Relaxed structures from a DFT study of F on C's site next to Si on C's site in SiC (P63mc)

They can include metastable forms and reference structures, such as a clean host or a free molecule. Learned potentials proposed many of the starting structures, and made any amorphous part.

A periodic cell (C198FSi201, charge +3), relaxed in HSE06:
400
Lattice="15.3642 0 0 -7.6821 13.3058 0 0 0 20.1129" pbc="T T T"
C -4.592 7.975 1.849
C 6.118 10.658 1.845
C 3.083 0.008 1.873
C 6.147 0.001 1.882
C 9.216 0.001 1.883
C 12.285 0.004 1.878
C 15.354 0.009 1.872
C -1.538 2.662 1.883
C 1.537 2.661 1.885
C 4.61 2.659 1.883
C 7.682 2.659 1.881
C 10.754 2.659 1.88
C -3.071 5.319 1.88
C 0.001 5.321 1.884
C 3.072 5.321 1.883
C 6.143 5.306 1.859
C 9.221 5.307 1.857
C -1.532 7.983 1.881
C 1.534 7.984 1.882
C 4.594 7.988 1.859
C 7.678 7.971 1.863
C -3.058 10.648 1.872
C 0.001 10.646 1.883
C 3.067 10.647 1.88
C -6.136 10.65 1.9
Si 9.248 7.071 2.444
Si -4.563 9.731 2.442
Si 7.635 9.763 2.392
Si -6.145 12.471 2.447
Si -0.003 1.786 2.505
Si 3.076 1.784 2.506
Si 6.148 1.775 2.508
Si 9.218 1.774 2.508
Si 12.288 1.778 2.504
Si -1.534 4.436 2.507
Si 1.537 4.436 2.51
Si 4.607 4.432 2.504
Si 7.681 4.432 2.497
Si 10.758 4.429 2.502
Si -3.058 7.087 2.5
Si 0.003 7.093 2.507
Si 3.065 7.094 2.504
Si 6.107 7.072 2.45
Si -1.524 9.754 2.505
Si 1.534 9.756 2.506
Si 4.594 9.755 2.492
Si -3.064 12.422 2.499
Si 0.002 12.419 2.508
Si 3.067 12.421 2.505
Si 6.132 12.428 2.489
C 6.102 7.074 4.328
C 9.262 7.072 4.324
C 7.642 9.79 4.293
C 0 1.77 4.405
C 3.071 1.767 4.405
C 6.146 1.774 4.404
C 9.218 1.776 4.404
C 12.291 1.778 4.399
C -1.533 4.435 4.402
C 1.538 4.43 4.407
C 4.608 4.43 4.402
C 7.683 4.437 4.398
C 10.76 4.432 4.399
C -3.067 7.097 4.4
C 0.001 7.092 4.401
C 3.068 7.096 4.401
C -4.589 9.745 4.382
C -1.537 9.756 4.405
C 1.533 9.755 4.402
C 4.604 9.759 4.398
C -6.148 12.443 4.386
C -3.071 12.418 4.4
C -0.001 12.418 4.405
C 3.068 12.42 4.403
C 6.134 12.426 4.393
Si 9.215 10.645 4.453
Si 7.683 7.961 4.693
Si 3.092 0.003 5.013
Si 6.154 0.005 5.023
Si 9.214 0.004 5.024
Si 12.273 0.014 5.016
Si 15.339 0.004 5.002
Si -1.54 2.665 5.017
Si 1.538 2.66 5.025
Si 4.61 2.66 5.021
Si 7.683 2.661 5.024
Si 10.754 2.66 5.021
Si -3.069 5.317 5.02
Si 0.004 5.32 5.024
Si 3.074 5.321 5.025
Si 6.144 5.314 5.015
Si 9.223 5.308 5.013
Si -1.526 7.979 5.022
Si 1.531 7.98 5.022
Si 4.596 7.984 5.016
Si 10.761 7.964 5.003
Si 0.004 10.646 5.022
Si 3.06 10.648 5.019
Si -3.052 10.656 5.015
Si 6.115 10.666 4.993
Si 7.65 8.07 6.839
C 0.004 0.002 6.903
C 6.145 0 6.913
C 9.212 0.004 6.913
C 12.27 0.029 6.91
C 1.537 2.649 6.915
C 4.597 2.648 6.909
C -1.531 2.669 6.907
C 7.682 2.661 6.913
C 10.765 2.653 6.91
C -3.056 5.317 6.911
C 0.007 5.316 6.912
C 3.073 5.32 6.914
C 6.125 5.292 6.912
C 9.261 5.275 6.911
C -4.509 7.976 6.909
C -1.507 7.977 6.911
C 1.513 7.978 6.909
C 4.529 7.988 6.914
C -3.047 10.638 6.914
C 0.005 10.641 6.911
C 3.05 10.646 6.911
C 6.076 10.711 6.904
C -4.62 13.291 6.909
F -5.819 10.655 7.098
Si 7.682 0.892 7.546
Si 10.737 0.901 7.547
Si 3.071 3.549 7.547
Si 6.131 3.526 7.545
Si 9.238 3.517 7.545
Si 12.292 3.547 7.547
Si 0.006 3.55 7.548
Si -1.52 6.202 7.548
Si 1.536 6.206 7.546
Si 0.007 8.867 7.549
Si 3.015 8.866 7.548
Si 1.523 11.542 7.548
Si 1.541 0.896 7.566
Si 4.625 0.9 7.551
Si 13.786 0.929 7.553
Si 7.705 6.012 7.628
Si 4.601 6.209 7.557
Si 10.781 6.172 7.562
Si -2.995 8.858 7.564
Si -1.497 11.541 7.551
Si -4.403 11.629 7.631
Si 4.522 11.591 7.554
Si 9.457 8.776 7.72
Si 5.897 8.996 7.663
Si 7.337 11.724 7.688
C 1.538 0.886 9.446
C 4.61 0.889 9.437
C 7.681 0.89 9.435
C 10.752 0.892 9.437
C 13.825 0.89 9.438
C 0.002 3.547 9.436
C 3.074 3.549 9.437
C 6.143 3.546 9.436
C 9.223 3.546 9.437
C 12.292 3.549 9.436
C -1.532 6.209 9.438
C 1.538 6.21 9.437
C 4.612 6.214 9.447
C 10.759 6.212 9.45
C -3.055 8.871 9.449
C 0.003 8.872 9.439
C 3.062 8.874 9.44
C -1.532 11.534 9.438
C 1.532 11.537 9.436
C 4.596 11.544 9.441
C 7.686 6.177 9.492
C 6.105 8.895 9.511
C 9.273 8.886 9.516
C -4.592 11.542 9.453
C 7.667 11.533 9.456
Si 0 0.037 10.093
Si 3.081 0.025 10.087
Si 6.152 0.005 10.067
Si 9.215 0.004 10.065
Si 12.279 0.013 10.075
Si -1.536 2.673 10.068
Si 1.538 2.673 10.068
Si 4.609 2.667 10.067
Si 7.682 2.662 10.064
Si 10.756 2.663 10.067
Si -3.062 5.319 10.07
Si 0.005 5.323 10.065
Si 3.071 5.323 10.066
Si 6.135 5.309 10.088
Si 9.23 5.306 10.094
Si -4.559 7.967 10.121
Si -1.517 7.977 10.074
Si 1.532 7.98 10.069
Si 4.577 7.977 10.1
Si 7.668 7.974 10.069
Si -3.044 10.638 10.089
Si 0.005 10.644 10.068
Si 3.057 10.645 10.07
Si 6.102 10.65 10.122
Si -6.129 10.664 10.093
C 6.146 0.002 11.945
C 9.218 0.003 11.944
C 12.29 0.005 11.95
C -1.536 2.663 11.946
C 1.537 2.662 11.947
C 4.609 2.662 11.946
C 7.683 2.663 11.944
C 10.757 2.663 11.947
C -3.069 5.322 11.95
C 0.002 5.322 11.946
C 3.072 5.322 11.948
C 1.536 7.983 11.949
C 7.684 7.988 11.945
C 0 10.646 11.947
C 3.071 10.647 11.948
C -0.001 0.004 11.957
C 3.074 0.004 11.955
C 6.141 5.32 11.96
C 9.226 5.32 11.963
C -4.596 7.98 11.976
C -1.532 7.982 11.952
C 4.6 7.982 11.968
C -3.069 10.646 11.955
C -6.146 10.658 11.952
C 6.141 10.658 11.975
Si 0 1.785 12.585
Si 3.075 1.782 12.583
Si 6.147 1.777 12.578
Si 9.219 1.776 12.577
Si 12.29 1.78 12.581
Si -1.532 4.437 12.58
Si 1.537 4.438 12.58
Si 4.605 4.435 12.585
Si 7.682 4.433 12.584
Si 10.762 4.433 12.587
Si -3.059 7.09 12.595
Si 0.004 7.094 12.582
Si 3.065 7.092 12.589
Si 6.142 7.095 12.585
Si 9.221 7.093 12.587
Si -4.603 9.76 12.589
Si -1.529 9.755 12.585
Si 1.535 9.757 12.58
Si 4.598 9.758 12.592
Si 7.68 9.76 12.587
Si -6.144 12.43 12.592
Si -3.067 12.424 12.584
Si 0.002 12.421 12.578
Si 3.069 12.422 12.58
Si 6.139 12.432 12.595
C 0.001 1.777 14.468
C 3.073 1.776 14.468
C 6.146 1.775 14.464
C 9.219 1.776 14.464
C 12.292 1.777 14.466
C -1.534 4.436 14.467
C 1.536 4.435 14.466
C 4.607 4.435 14.469
C 7.683 4.435 14.468
C 10.759 4.436 14.47
C -3.068 7.095 14.475
C 0.001 7.095 14.467
C 3.07 7.095 14.472
C 6.147 7.098 14.468
C 9.219 7.098 14.469
C -4.609 9.761 14.47
C -1.535 9.757 14.469
C 1.536 9.757 14.466
C 4.607 9.76 14.473
C 7.683 9.76 14.468
C -6.146 12.423 14.472
C -3.072 12.421 14.467
C 0 12.42 14.465
C 3.072 12.421 14.465
C 6.145 12.425 14.474
Si -0.001 0.005 15.093
Si 3.075 0.004 15.09
Si 6.148 0.003 15.087
Si 9.218 0.002 15.086
Si 12.288 0.005 15.089
Si -1.537 2.664 15.089
Si 1.537 2.664 15.09
Si 4.61 2.662 15.088
Si 7.683 2.661 15.086
Si 10.755 2.662 15.088
Si -3.069 5.32 15.092
Si 0.001 5.322 15.089
Si 3.071 5.321 15.091
Si 6.145 5.321 15.086
Si 9.22 5.32 15.087
Si -4.607 7.983 15.088
Si -1.532 7.983 15.091
Si 1.535 7.983 15.09
Si 4.607 7.983 15.088
Si 7.682 7.984 15.088
Si -6.145 10.648 15.09
Si -3.07 10.647 15.088
Si 0.001 10.646 15.088
Si 3.069 10.647 15.088
Si 6.144 10.648 15.089
C 0 0.003 16.975
C 3.074 0.002 16.973
C 6.147 0.001 16.97
C 9.218 0.001 16.97
C 12.289 0.003 16.97
C -1.536 2.662 16.972
C 1.537 2.662 16.972
C 4.609 2.661 16.97
C 7.682 2.66 16.968
C 10.756 2.661 16.97
C -3.07 5.321 16.973
C 0.001 5.322 16.973
C 3.071 5.322 16.973
C 6.144 5.322 16.969
C 9.22 5.321 16.968
C -4.608 7.984 16.971
C -1.533 7.983 16.972
C 1.535 7.984 16.972
C 4.607 7.984 16.97
C 7.683 7.985 16.97
C -6.145 10.647 16.972
C -3.071 10.647 16.97
C 0.001 10.645 16.971
C 3.07 10.646 16.968
C 6.145 10.647 16.971
Si 1.537 0.891 17.596
Si 4.612 0.889 17.595
Si 7.683 0.888 17.596
Si 10.752 0.889 17.596
Si 13.825 0.89 17.595
Si 0 3.549 17.599
Si 3.073 3.549 17.598
Si 6.146 3.546 17.592
Si 9.218 3.545 17.592
Si 12.291 3.548 17.598
Si -1.534 6.209 17.598
Si 1.536 6.21 17.599
Si 4.607 6.208 17.594
Si 7.682 6.206 17.588
Si 10.757 6.206 17.59
Si -3.068 8.871 17.59
Si 0.001 8.872 17.598
Si 3.069 8.873 17.593
Si 6.143 8.87 17.589
Si 9.219 8.871 17.59
Si -4.606 11.534 17.591
Si -1.533 11.534 17.594
Si 1.535 11.534 17.596
Si 4.603 11.536 17.589
Si 7.682 11.534 17.592
C 1.537 0.889 19.489
C 4.613 0.888 19.487
C 7.682 0.887 19.489
C 10.752 0.888 19.488
C 13.824 0.889 19.487
C 0 3.548 19.491
C 3.073 3.548 19.491
C 6.146 3.542 19.482
C 9.218 3.542 19.481
C 12.291 3.547 19.49
C -1.535 6.209 19.491
C 1.536 6.21 19.491
C 4.608 6.208 19.484
C 7.682 6.204 19.478
C 10.757 6.205 19.481
C -3.066 8.873 19.48
C 0.001 8.872 19.49
C 3.067 8.874 19.482
C 6.142 8.871 19.48
C 9.22 8.872 19.488
C -4.605 11.534 19.488
C -1.532 11.535 19.486
C 1.534 11.534 19.489
C 4.6 11.537 19.477
C 7.683 11.533 19.49
Si -0.005 0.008 20.09
Si 3.078 0.007 20.092
Si 6.149 0.002 20.104
Si 9.217 0.001 20.106
Si 12.285 0.003 20.1
Si -1.537 2.664 20.105
Si 1.537 2.665 20.106
Si 4.61 2.662 20.104
Si 7.682 2.659 20.103
Si 10.754 2.66 20.104
Si -3.07 5.32 20.103
Si 0.001 5.322 20.108
Si 3.072 5.322 20.106
Si 6.143 5.313 20.089
Si 9.219 5.312 20.087
Si -4.598 7.979 20.076
Si -1.532 7.983 20.103
Si 1.535 7.984 20.105
Si 4.599 7.985 20.088
Si 7.678 7.975 20.078
Si -6.139 10.648 20.082
Si -3.062 10.646 20.09
Si 0.002 10.645 20.105
Si 3.067 10.646 20.101
Si 6.129 10.65 20.074

A periodic cell (C198FSi201, charge +1), relaxed in HSE06:
400
Lattice="15.3642 0 0 -7.6821 13.3058 0 0 0 20.1129" pbc="T T T"
C 6.11 10.662 1.835
C 3.078 0.009 1.864
C 6.14 0.001 1.886
C 9.21 0.004 1.883
C 12.277 0.009 1.874
C 15.345 0.017 1.858
C 1.535 2.662 1.883
C 4.606 2.66 1.886
C 7.677 2.662 1.883
C 10.748 2.665 1.881
C 13.819 2.67 1.879
C -3.077 5.329 1.882
C 0 5.323 1.883
C 3.072 5.322 1.883
C 6.141 5.313 1.866
C 9.216 5.315 1.863
C -4.603 7.995 1.869
C -1.536 7.985 1.884
C 1.534 7.985 1.881
C 4.596 7.988 1.862
C 7.676 7.976 1.854
C -3.079 10.646 1.889
C -0.008 10.647 1.885
C -6.152 10.66 1.861
C 3.059 10.65 1.876
Si 7.64 9.773 2.398
Si -6.155 12.461 2.445
Si -0.01 1.789 2.499
Si 3.071 1.774 2.512
Si 6.143 1.775 2.514
Si 9.213 1.778 2.511
Si 12.283 1.782 2.505
Si -1.54 4.443 2.509
Si 1.536 4.436 2.512
Si 4.607 4.432 2.512
Si 7.68 4.437 2.505
Si 10.753 4.438 2.507
Si -3.07 7.101 2.511
Si 0.001 7.096 2.509
Si 3.068 7.095 2.507
Si 6.12 7.084 2.466
Si 9.237 7.085 2.464
Si -4.614 9.761 2.49
Si -1.539 9.756 2.514
Si 1.527 9.758 2.508
Si 4.59 9.759 2.489
Si -3.076 12.421 2.51
Si -0.006 12.42 2.513
Si 3.062 12.423 2.507
Si 6.128 12.431 2.486
C 6.116 7.083 4.349
C 9.253 7.085 4.338
C 7.614 9.796 4.257
C -6.169 12.47 4.33
C -0.012 1.793 4.393
C 3.068 1.755 4.413
C 6.143 1.771 4.407
C 9.214 1.778 4.405
C 12.284 1.785 4.398
C -1.539 4.447 4.401
C 1.541 4.429 4.406
C 4.611 4.427 4.407
C 7.683 4.439 4.402
C 10.756 4.44 4.401
C -3.073 7.111 4.404
C 0.005 7.091 4.399
C 3.072 7.093 4.401
C -4.651 9.783 4.441
C -1.547 9.754 4.407
C 1.525 9.754 4.401
C 4.583 9.758 4.387
C -3.08 12.413 4.407
C -0.008 12.417 4.407
C 3.06 12.423 4.402
C 6.123 12.435 4.385
Si 9.131 10.691 4.693
Si 7.683 7.994 4.766
Si 9.207 0.005 5.027
Si 12.268 0.018 5.019
Si 15.33 0.032 4.994
Si 4.604 2.649 5.028
Si 1.536 2.656 5.026
Si 7.679 2.663 5.027
Si 10.749 2.668 5.025
Si 13.816 2.678 5.02
Si -3.075 5.331 5.028
Si 0.005 5.319 5.025
Si 3.077 5.318 5.028
Si 6.148 5.321 5.023
Si 9.221 5.323 5.022
Si -4.61 7.983 5.041
Si -1.523 7.977 5.026
Si 1.537 7.979 5.023
Si 4.603 7.986 5.018
Si -0.005 10.643 5.028
Si 3.051 10.649 5.021
Si -3.067 10.651 5.044
Si 6.091 10.664 4.986
Si -4.618 13.281 5.028
Si -1.54 13.304 5.03
F 8.615 11.016 6.39
C 9.205 0.005 6.915
C 12.256 0.038 6.908
C 15.313 0.055 6.899
C 1.541 2.632 6.914
C 4.59 2.617 6.915
C -1.544 2.684 6.907
C 7.68 2.66 6.915
C 10.758 2.66 6.911
C -3.058 5.322 6.916
C 0.019 5.305 6.912
C 3.083 5.312 6.916
C 6.138 5.299 6.916
C 9.262 5.284 6.915
C -4.474 7.964 6.927
C -1.465 7.956 6.91
C 1.54 7.973 6.91
C 4.562 7.987 6.911
Si 7.845 8.173 6.924
C -2.984 10.611 6.924
C 0.018 10.637 6.915
C 3.042 10.649 6.91
C 6.023 10.725 6.892
C -4.66 13.175 6.925
C -1.542 13.294 6.917
Si 4.585 0.832 7.549
Si 7.672 0.889 7.546
Si 10.733 0.905 7.544
Si 13.783 0.937 7.543
Si 0.009 3.537 7.543
Si 3.073 3.533 7.544
Si 6.129 3.52 7.545
Si 9.233 3.53 7.544
Si 12.288 3.557 7.544
Si -1.51 6.191 7.545
Si 1.548 6.2 7.543
Si -2.957 8.834 7.549
Si 0.031 8.863 7.547
Si 3.043 8.869 7.544
Si 1.526 11.539 7.545
Si 4.522 11.589 7.543
Si 1.53 0.858 7.552
Si 7.716 6.068 7.616
Si 4.614 6.21 7.552
Si 10.781 6.204 7.564
Si 5.962 8.994 7.622
Si -1.496 11.527 7.553
Si 7.428 11.672 7.555
Si 9.669 9.132 7.73
Si -4.508 11.376 7.666
C 1.545 0.877 9.439
C 4.61 0.879 9.439
C 7.681 0.888 9.437
C 10.751 0.892 9.436
C 13.826 0.889 9.433
C 0.006 3.542 9.435
C 3.076 3.543 9.435
C 6.144 3.543 9.437
C 9.223 3.546 9.438
C 12.295 3.548 9.437
C -1.524 6.203 9.438
C 1.545 6.206 9.436
C 4.618 6.212 9.444
C -3.043 8.866 9.446
C 0.014 8.868 9.44
C 3.073 8.873 9.437
C -1.518 11.529 9.445
C 1.54 11.535 9.437
C 4.603 11.545 9.435
C 7.701 11.519 9.39
C 7.691 6.179 9.491
C 10.765 6.208 9.455
C 6.117 8.891 9.491
C 9.287 8.88 9.547
C -4.564 11.537 9.521
Si 0.007 0.011 10.056
Si 3.088 0.007 10.087
Si 9.217 0.003 10.06
Si 12.284 0.01 10.064
Si -1.534 2.665 10.061
Si 1.542 2.659 10.059
Si 4.611 2.656 10.059
Si 7.684 2.661 10.06
Si 10.757 2.663 10.063
Si -3.061 5.319 10.066
Si 0.01 5.317 10.06
Si 3.079 5.319 10.06
Si 6.144 5.311 10.08
Si 9.234 5.311 10.086
Si -4.563 7.969 10.115
Si -1.513 7.974 10.07
Si 1.543 7.979 10.064
Si 4.596 7.982 10.086
Si 7.694 7.984 10.054
Si -3.033 10.634 10.098
Si 0.013 10.641 10.066
Si 3.07 10.646 10.062
Si -6.112 10.653 10.108
Si 6.131 10.652 10.078
Si -1.531 13.303 10.064
C 6.149 -0.001 11.947
C 9.22 0.001 11.944
C 12.292 0.004 11.945
C -1.533 2.661 11.943
C 1.541 2.659 11.943
C 4.612 2.659 11.944
C 7.685 2.662 11.945
C 10.759 2.663 11.946
C 0.007 5.319 11.945
C 3.077 5.319 11.945
C 1.543 7.98 11.948
C 7.688 7.986 11.945
C 0.008 10.642 11.949
C 3.076 10.646 11.945
C -7.68 13.303 11.937
C 3.077 0.006 11.963
C -3.063 5.32 11.951
C 6.145 5.319 11.958
C 9.23 5.319 11.962
C -4.585 7.976 11.982
C -1.524 7.978 11.953
C 4.607 7.981 11.96
C -3.057 10.638 11.97
C -6.147 10.659 11.973
C 6.152 10.658 11.951
Si 0.003 1.776 12.57
Si 3.077 1.778 12.582
Si 6.149 1.774 12.575
Si 9.221 1.776 12.574
Si 12.293 1.778 12.575
Si -1.529 4.434 12.576
Si 1.541 4.433 12.574
Si 4.61 4.432 12.579
Si 7.686 4.434 12.58
Si 10.765 4.434 12.583
Si -3.054 7.089 12.595
Si 0.01 7.092 12.578
Si 3.074 7.091 12.582
Si 6.15 7.096 12.578
Si 9.226 7.096 12.582
Si -4.6 9.757 12.589
Si -1.522 9.751 12.589
Si 1.542 9.755 12.577
Si 4.61 9.759 12.576
Si 7.683 9.759 12.582
Si -6.143 12.429 12.59
Si -3.066 12.42 12.584
Si 0.004 12.418 12.576
Si 3.073 12.421 12.573
Si 6.146 12.427 12.579
C 0.002 1.775 14.461
C 3.075 1.778 14.468
C 6.147 1.775 14.465
C 9.22 1.775 14.464
C 12.293 1.777 14.463
C -1.532 4.435 14.466
C 1.539 4.435 14.464
C 4.609 4.434 14.467
C 7.685 4.435 14.467
C 10.761 4.436 14.47
C -3.063 7.094 14.478
C 0.005 7.094 14.468
C 3.073 7.094 14.469
C 6.148 7.097 14.466
C 9.221 7.098 14.469
C -4.607 9.76 14.473
C -1.53 9.755 14.474
C 1.539 9.756 14.465
C 4.611 9.76 14.463
C 7.682 9.759 14.468
C -6.146 12.425 14.473
C -3.07 12.42 14.47
C 0.002 12.418 14.465
C 3.073 12.421 14.462
C 6.147 12.424 14.465
Si 0 0.005 15.087
Si 3.076 0.004 15.088
Si 6.149 0.001 15.087
Si 9.219 0.002 15.084
Si 12.29 0.004 15.082
Si -1.535 2.663 15.084
Si 1.538 2.663 15.085
Si 4.611 2.662 15.087
Si 7.684 2.661 15.085
Si 10.757 2.662 15.086
Si -3.067 5.321 15.092
Si 0.004 5.321 15.087
Si 3.074 5.321 15.087
Si 6.147 5.322 15.084
Si 9.222 5.322 15.086
Si -4.604 7.983 15.088
Si -1.529 7.981 15.093
Si 1.539 7.983 15.088
Si 4.61 7.984 15.082
Si 7.683 7.984 15.085
Si -6.145 10.648 15.086
Si -3.068 10.645 15.089
Si 0.004 10.645 15.089
Si 3.073 10.646 15.082
Si 6.145 10.648 15.083
C -0.003 0.005 16.969
C 3.074 0.003 16.971
C 6.146 0.001 16.971
C 9.217 0.002 16.969
C 12.288 0.005 16.964
C -1.537 2.665 16.968
C 1.535 2.664 16.969
C 4.609 2.662 16.97
C 7.681 2.661 16.969
C 10.755 2.663 16.969
C -3.071 5.323 16.974
C 0.001 5.323 16.972
C 3.072 5.322 16.971
C 6.144 5.322 16.967
C 9.22 5.323 16.969
C -4.607 7.985 16.971
C -1.533 7.984 16.976
C 1.535 7.984 16.971
C 4.607 7.985 16.966
C 7.682 7.985 16.967
C -6.146 10.648 16.969
C -3.071 10.646 16.971
C 0 10.646 16.973
C 3.069 10.647 16.965
C 6.142 10.649 16.966
Si 1.536 0.891 17.594
Si 4.611 0.89 17.596
Si 7.681 0.889 17.598
Si 10.751 0.89 17.595
Si 13.823 0.892 17.592
Si -0.001 3.55 17.598
Si 3.073 3.549 17.598
Si 6.145 3.548 17.595
Si 9.217 3.548 17.594
Si 12.29 3.55 17.598
Si -1.535 6.21 17.601
Si 1.536 6.21 17.599
Si 4.608 6.21 17.593
Si 7.681 6.208 17.589
Si 10.756 6.21 17.596
Si -3.07 8.873 17.596
Si 0.001 8.872 17.601
Si 3.07 8.873 17.592
Si 6.143 8.872 17.587
Si 9.219 8.872 17.59
Si -4.607 11.535 17.591
Si -1.536 11.534 17.599
Si 1.534 11.535 17.597
Si 4.602 11.537 17.586
Si 7.68 11.536 17.588
C 1.534 0.891 19.484
C 4.611 0.891 19.485
C 7.678 0.889 19.49
C 10.747 0.892 19.486
C 13.818 0.894 19.481
C -0.002 3.55 19.49
C 3.071 3.549 19.49
C 6.143 3.546 19.485
C 9.215 3.547 19.483
C 12.287 3.552 19.489
C -1.537 6.211 19.492
C 1.535 6.211 19.49
C 4.606 6.21 19.484
C 7.679 6.206 19.477
C 10.753 6.213 19.487
C -3.07 8.875 19.486
C -0.001 8.873 19.491
C 3.067 8.876 19.482
C 6.14 8.874 19.475
C 9.217 8.874 19.48
C -4.608 11.536 19.481
C -1.54 11.534 19.493
C 1.529 11.536 19.488
C 4.594 11.541 19.472
C 7.676 11.537 19.478
Si 3.076 0.007 20.093
Si 6.143 0.003 20.11
Si 9.213 0.003 20.109
Si 12.281 0.006 20.1
Si 15.353 0.01 20.088
Si 1.535 2.664 20.107
Si 4.607 2.662 20.109
Si 7.679 2.662 20.108
Si 10.75 2.664 20.107
Si 13.822 2.667 20.105
Si -3.075 5.326 20.108
Si 0 5.324 20.11
Si 3.071 5.323 20.108
Si 6.142 5.318 20.096
Si 9.216 5.318 20.095
Si -4.606 7.99 20.095
Si -1.536 7.985 20.109
Si 1.535 7.985 20.107
Si 4.601 7.987 20.092
Si 7.677 7.979 20.082
Si -3.075 10.647 20.106
Si -0.004 10.647 20.11
Si 3.064 10.649 20.101
Si -6.146 10.651 20.081
Si 6.126 10.654 20.073
